Co2Ni3Cu (space group Cm) was studied in PBEsol (remark: doubtful: it includes the strain energy of another functional's geometry), where its Co5Cu–Ni5Cu mixing energy (Cm endmembers as reference) equals -19.03 meV per atom.